{"compound": "Pb2SSe", "space_group": "R-3m", "method": "optB88-vdW", "total energy with respect to the Amm2 structure [meV atom⁻¹]": -47.91}
{"compound": "KAlZr2O6", "space_group": "#38", "system": "starting from the monoclinic Cm structure", "method": "TPSS", "remark": "doubtful: it includes the strain energy of another functional's geometry", "total energy with respect to the Amm2 structure [meV atom⁻¹]": 0.01}
{"compound": "BaCaZr2O6", "space_group": "#44", "method": "RPBE", "remark": "doubtful: it includes the strain energy of another functional's geometry", "total energy with respect to the Amm2 structure [meV atom⁻¹]": -17.42}
{"compound": "Pb2ZrTiO6", "space_group": "P4mm", "method": "DFT-LDA", "total energy with respect to the Amm2 structure [meV atom⁻¹]": -10.93}
{"compound": "BaSrZr2O6", "space_group": "#65", "method": "revPBE", "remark": "doubtful: it includes the strain energy of another functional's geometry", "total energy with respect to the Amm2 structure [meV atom⁻¹]": -0.90}